DFT results

- YSc2S3 (space group P63/mmc): isotropic Eliashberg theory in PBEsol superconducting critical temperature T_c from the isotropic Eliashberg equations 1.5 K
- CaLaO(BO3) (space group Pnma): HSE06, on the structure from r2SCAN, of the electrons alone, at long wavelengths optical birefringence from the HSE06 hybrid functional 0.027, refractive index from the HSE06 hybrid functional 1.738
- Th3Ru (space group I-42m): r2SCAN, for the best-conducting or the mean polarisation lowest plasmon energy (best-conducting or mean polarization) 12.99 eV
- Ca2AgAl7 (space group P4mm): r2SCAN with the coupling to phonons γ (r2SCAN) 6.18 mJ/(mol K²)
- K6ZnS4 (space group P63mc): r2SCAN+rVV10 E_form -1.3 eV/atom
- Cs2LiPrBr6 (space group Fm-3m): r2SCAN+rVV10 (remark: 4f levels left out) calculated E_g^dir 4.40 eV
- YAgSn2 (space group P4/mmm): DFT (r2SCAN) volume 23 Å3/atom
- ScNiAl2 (space group Cmcm): PBEsol, Reuss's bound at 300 K bulk modulus in the Reuss approximation at room temperature calculated with the PBEsol functional 108 GPa
- ThRh2B2 (space group I4/mmm): DFT-PBEsol E_form -0.7 eV/atom
- CaLuRh4 (space group F-43m), wavelength: 633, thickness: 10: PBEsol, from the optical spectrum ω_p,intra 4.52 eV
- monoclinic LaTaO4 (space group P21/c): an optimally tuned hybrid (PBE-based) short-range HFX fraction α_SR (tuned) 23.9 %, spread Ω of the Wannier function used in the optimal tuning 1.17 Å²
- ZrSCl (space group Pmmn): DFT (r2SCAN) energy width ΔE of the transparent range above the lowest plasmon resonance 0.43 eV, hyperbolic bandwidth 1.99 eV, chroma 27, CIELAB lightness 66, red–green coordinate a* 1, b* 27